Q: What does r2SCAN on r2SCAN+rVV10 geometries give for the adsorbed product of the step O-H* + O-Hf(OtBu)3* → (O)2Hf(OtBu)2* + tBuOH (earlier: Hf(OtBu)4 binds at O-H and loses OtBu as tBuOH) on hydroxylated (-111) surface of monoclinic HfO$_{2}$ with 2.3 terminal and 2.3 bridging OH groups per nm² (0.76 nm⁻² coverage) (remark: the product may have lower forms)?
A: The ΔE$_{vac}$ relative to the adsorbate-free surface is -0.53 eV.

Task: estimate the r2SCAN on r2SCAN+rVV10 geometries result for intact adsorbed HfCp(NMe2)3 on hydroxylated anatase TiO2(001), with 4.7 terminal OH per nm² (coverage 0.78 per nm²) (remark: the real surface's full reconstruction is left out; at best metastable, as a reacted form is lower).
Answer: ΔE$_{vac}$ relative to the adsorbate-free surface -1.11 eV

Task: estimate the r2SCAN on r2SCAN+rVV10 geometries result for the adsorbed product of the step O-SiH2Me* + O3 → O-SiHMe(OOOH)* (earlier: SiH3Me binds at O-H and loses H as H2) on α-cristobalite SiO2(101) with 4.9 single silanols per nm² (coverage 0.61 per nm²) (remark: the product may have lower forms).
Answer: ΔE$_{vac}$ relative to the adsorbate-free surface 0.15 eV

Q: What does r2SCAN on r2SCAN+rVV10 geometries give for intact adsorbed MeOH on bare hexagonal La2O3(0001) (coverage 0.83 per nm²) (remark: at best metastable, as a reacted form is lower)?
A: The ΔE$_{vac}$ relative to the adsorbate-free surface is 0.01 eV.

Q: What does r2SCAN on r2SCAN+rVV10 geometries give for the adsorbed product of the step Si-H* + TiCl4 → Si-TiCl3* + HCl on H/Si$_{0.5}$Ge$_{0.5}$(100)-(2×1) with two H per dimer, one on each atom (0.82 nm⁻² coverage) (remark: one random arrangement of the alloy; the product may have lower forms)?
A: The ΔE$_{vac}$ relative to the adsorbate-free surface is 0.25 eV.

Task: estimate the r2SCAN on r2SCAN+rVV10 geometries result for intact adsorbed ZnEt2 on bare β-Si3N4(10-10) (coverage 0.76 per nm²) (remark: at best metastable, as a reacted form is lower).
Answer: ΔE$_{vac}$ relative to the adsorbate-free surface -0.05 eV

Q: What does r2SCAN on r2SCAN+rVV10 geometries give for intact adsorbed AlMe2(OiPr) on amorphous Al$_{2}$O$_{3}$ with 7.2 F atoms/nm² (0.90 nm⁻² coverage) (remark: one small patch, and a learned potential made the glass; the surface is metastable, as it has a lower form; a bond of the surface opens)?
A: The ΔE$_{vac}$ relative to the adsorbate-free surface is -0.53 eV.

Q: What does r2SCAN on r2SCAN+rVV10 geometries give for intact adsorbed H2O2 on hydroxylated monoclinic ZrO$_{2}$(-111) surface (4.5 bridging OH/nm²) (0.75 nm⁻² coverage) (remark: at best metastable, as a reacted form is lower; a bond of the surface opens)?
A: The ΔE$_{vac}$ relative to the adsorbate-free surface is 0.34 eV.

Task: estimate the r2SCAN on r2SCAN+rVV10 geometries result for reacted MoO2Cl2 (turned into BrCl2MoO2 (with Br from the slab, on Si)) on Br/Si(100)-(2×1) (1 ML, one Br per dimer atom) (0.85 nm⁻² coverage) (remark: other products may be lower).
Answer: ΔE$_{vac}$ relative to the adsorbate-free surface 0.09 eV

Q: What does r2SCAN on r2SCAN+rVV10 geometries give for reacted atomic O (turned into H2NO (with NH2 from the slab, on Ga)) on GaN(10-10), with one NH2 on each top Ga and one H on each top N (coverage 1.01 per nm²) (remark: other products may be lower)?
A: The ΔE$_{vac}$ relative to the adsorbate-free surface is 0.00 eV.

Task: estimate the r2SCAN on r2SCAN+rVV10 geometries result for the adsorbed product of the step O-H* + Si2Cl6 → O-Si(SiCl3)Cl2* + HCl (SiCl3 = trichlorosilyl) on Ge(100)-(2×1), with one OH and one H on each dimer, and every OH on the same side of the row (coverage 0.78 per nm²) (remark: the product may have lower forms).
Answer: ΔE$_{vac}$ relative to the adsorbate-free surface 0.27 eV

Task: estimate the r2SCAN on r2SCAN+rVV10 geometries result for intact adsorbed acetylacetone (enol) on pristine β-Ga$_{2}$O$_{3}$(010) (0.73 nm⁻² coverage) (remark: the surface is metastable, as it has a lower form; at best metastable, as a reacted form is lower; a bond of the surface opens).
Answer: ΔE$_{vac}$ relative to the adsorbate-free surface -0.46 eV